Si (Fd-3m) doped with 0.463 at.% substitutional Ga (2.3×10²⁰ cm⁻³), neutral dopants on a regular lattice, r2SCAN cell of the dopant-free crystal, SOC off / r²SCAN (remark: the same calculation in HSE06 missed its lab check) / rigid-band optical mass of the undoped host at the same hole density 0.333 m₀ / bare plasma energy for the same number of holes in the rigid bands of the undoped host 0.975 eV
3C-SiC crystal (F-43m) with 1.5×10²¹ bismuth atoms per cubic centimeter incorporated on 3.12% of its silicon sites, neutral dopants on a regular lattice, r2SCAN cell of the dopant-free crystal, SOC off / LAK on r2SCAN geometries (remark: the same calculation in HSE06 missed its lab check) / electron optical mass (pristine host, rigid-band model, same carrier concentration) 0.379 m₀ / unscreened plasmon energy of the undoped host at matched electron density in the rigid-band approximation (RBA) 2.34 eV
Tl-doped SiGe (F-43m, 7.3×10²⁰ cm⁻³, 3.12% of Si sites substituted), ordered alloy, periodic dopants in charge state q = 0, undoped lattice parameters from r2SCAN, w/o SOC / HSE06 on r2SCAN geometries (remark: this method missed its lab check) / rigid-band optical mass of the undoped host at the same hole density 0.323 m₀ / bare plasma energy for the same number of holes in the rigid bands of the undoped host 1.77 eV
4H-SiC:B (P63mc, [B] = 3.0×10²¹ cm⁻³, 6.25% of Si sites), periodically repeated neutral dopants, h site coordinated by 4 C, r2SCAN lattice constants of the pristine host, site symmetry 3m, no SOC / HSE06 on r2SCAN geometries (remark: this method missed its lab check; another form is close in energy, and other methods may prefer it) / rigid-band optical mass of the undoped host at the same hole density 1.09 m₀ / bare plasma energy for the same number of holes in the rigid bands of the undoped host 1.96 eV
niobium-doped 2H-MoSe2 (P63/mmc) at a doping concentration of 2.0×10²¹ cm⁻³ (12.5% of Mo sites), bulk layered structure, periodically repeated neutral impurities, r2SCAN+rVV10 lattice of the pure host, spin-orbit coupling not included / TASK on r2SCAN+rVV10 geometries (remark: the same calculation in HSE06 missed its lab check) / rigid-band optical mass of the undoped host at the same hole density 1.01 m₀ / bare plasma energy for the same number of holes in the rigid bands of the undoped host 1.66 eV
3C-SiC crystal (F-43m) with 3.0×10²¹ phosphorus atoms per cubic centimeter incorporated on 6.25% of its carbon sites, neutral dopants on a regular lattice, r2SCAN cell of the dopant-free crystal, SOC off / HSE06 on r2SCAN geometries (remark: this method missed its lab check) / electron optical mass (pristine host, rigid-band model, same carrier concentration) 0.402 m₀ / unscreened plasmon energy of the undoped host at matched electron density in the rigid-band approximation (RBA) 3.22 eV
Sb-doped SiGe (F-43m, 3.7×10²⁰ cm⁻³, 1.56% of Ge sites substituted), ordered alloy, periodic dopants in charge state q = 0, undoped lattice parameters from r2SCAN, w/o SOC / LAK on r2SCAN geometries (remark: the same calculation in HSE06 missed its lab check) / electron optical mass (pristine host, rigid-band model, same carrier concentration) 0.338 m₀ / unscreened plasmon energy of the undoped host at matched electron density in the rigid-band approximation (RBA) 1.22 eV
heavily gallium-doped Si3Ge (P-4m2) with 4.17% silicon-site substitution (1.5×10²¹ cm⁻³), ordered alloy, periodic array of neutral dopants, site beside 2 Si and 2 Ge, at the undoped r2SCAN lattice, site symmetry mm2, no spin-orbit coupling / r²SCAN (remark: the same calculation in HSE06 missed its lab check; another form is close in energy, and other methods may prefer it) / rigid-band optical mass of the undoped host at the same hole density 0.373 m₀ / bare plasma energy for the same number of holes in the rigid bands of the undoped host 2.36 eV